Simulation summary

Task: estimate the PBE+D3(BJ) result for trigonal Ga3In9Se9Te2S (P31m).
Answer: energy of mixing ΔE_mix (reference states: In3GaSe3S and In3GaSe3Te, both in space group P3m1) -4.360 meV/atom